LDA predicts that a (101̄0)-oriented Sn₃CdSe₄ surface (R3̄m, rhombohedral) (3.6 Å thick) has a calculated smallest direct gap of 0.215 eV.

HSE06 predicts that a (100)-oriented GaFe₅ surface (Cmmm, orthorhombic) (3.9 Å thick) has a net moment of 2.49 μB per atom.

r2SCAN predicts that a Zn_Te⁰ center (site 4 of 5) in ordered Cd₀.₄Zn₀.₆Te (R3m, rhombohedral) (40 atoms per supercell) has a mean outward shift of the defect site's first shell of neighbours of 0.010 Å and a largest shift of a host atom of 0.388 Å.

PET-MAD-S 1.6 (machine-learned potential) gives PdCaBN (P4/nmm, tetragonal) a shear modulus (Hill average) of 64.15 GPa, a Young's modulus (Hill average) of 163.6 GPa, an elastic constant C11 of 177.5 GPa, an elastic constant C12 of 90.66 GPa, an elastic constant C13 of 80.78 GPa and an elastic constant C33 of 236.3 GPa.

MGGAC gives a (101)-oriented ordered In₀.₅Ga₀.₅Te surface (I4/mcm, tetragonal) (5.2 Å thick) a calculated smallest direct gap of 0.753 eV.

HISS predicts that a (001)-oriented BiInAg surface (Immm, orthorhombic) (11.7 Å thick) has a calculated band gap of 0.00 eV.

rVV10 predicts that At (Cmce, orthorhombic) has a calculated smallest direct gap of 0.842 eV.

PBEsol gives GaAl₃Bi₄O₁₂ (P2, monoclinic) a hole mass (harmonic mean over directions) of 1.222 m_e and an energy of mixing from BiGaO3 and BiAlO3 in the Pcca structure of 1.601 meV/atom.

PET-OMAD-S (machine-learned potential) gives TiZr₂Si₂ (P4/mbm, tetragonal) an elastic constant C44 of 99.28 GPa, a highest zone-centre vibration of the computed cell of 414.2 cm⁻¹, an energy of mixing from Ti3Si2 and Zr3Si2 in the P4/mbm structure of -10.75 meV/atom, a Poisson's ratio (Hill average) of 0.268, a longitudinal speed of sound in a polycrystal of 6.368 km/s and a transverse speed of sound in a polycrystal of 3.586 km/s.

sX-LDA predicts that a two-dimensional structure of SiBiTe₃ (R3̄, rhombohedral) (3-layer) has an ionization potential of 5.48 eV.

HSE06 gives a (110)-oriented ZrPbF₆ surface (Cmme, orthorhombic) (6.2 Å thick) a calculated band gap of 6.85 eV.

MACE-MPA-0 (machine-learned potential) predicts that a Ca_I⁰ center (site 1 of 2) in HgCa₂I₄ (R3̄m, rhombohedral) (28-atom host supercell, chemical potentials taken from the elemental phases) (remark: doubtful: it includes the strain energy of another functional's geometry) has a defect formation energy of 3.43 eV.

MS-PBEl predicts that a (001)-oriented VZr₂N₂ surface (C2/m, monoclinic) (11.0 Å thick) has a density of states within about 0.2 eV of the Fermi level of 0.489 states/eV per atom and a spin polarisation near the Fermi level of 31.24 %.

GFN1-xTB (tight binding) predicts that W₃Se₅S (Cm, monoclinic) (remark: doubtful: it relaxed to a cell whose proportions differ from the given one's by over 8%) has a mean electron mass of 0.62 electron masses.

HSE06 gives Si substituting for Al (site 1 of 2) in In5Al2P7 (P1) (1 in 4) a calculated widest gap near the Fermi level of 1.693 eV and a calculated gap between filled and empty levels of 0.000 eV.

r²SCAN+rVV10 predicts that a substitutional vanadium impurity at the tungsten site in a sheet of WAg₂Se₄ (substitution level 1/4) (remark: doubtful) has a net spin moment of the cell of 0.500 μB and a largest spin moment on one atom of 0.050 μB.

r²SCAN+rVV10 gives a (001)-oriented TiWO₄ surface (P2₁, monoclinic) (10.1 Å thick) an electron affinity of 5.83 eV.

vdW-DF3-opt1 predicts that the (10-10) surface of Hf3Co2Zn3 (P-62m) (17.4 Å film) has a density of states within about 0.2 eV of the Fermi level of 0.701 states/eV per atom.

r²SCAN+D3(BJ) gives a neutral Bi interstitial in Bi2SbSe3 (P-3m1) (36-atom cell) a calculated gap between filled and empty levels of 0.000 eV.

vdW-DF-cx gives the (10-10) surface of Y2PdAs2 (P63mc) (14.7 Å film) a density of states within about 0.2 eV of the Fermi level of 0.288 states/eV per atom.

PBEsol predicts that a V_Tl⁰ center (14-fold site) in FeTl₃Cl₅ (Fmmm, orthorhombic) (36 atoms per supercell) has a net spin moment of the cell of 17 μB and a largest spin moment on one atom of 3.401 μB.

r2SCAN gives F substituting for O (site 1 of 3) in Ca2Co3O8 (C2/m) (1 in 16) a substitution energy of -1.33 eV.

PBEsol gives In₂MgP₂ (P6₃/mmc, hexagonal) a bulk modulus of 62 GPa.

r²SCAN+D4 gives Ba6Au3SbAs2 (Immm) (remark: doubtful) a hole mass (harmonic mean over directions) of 0.578 m_e.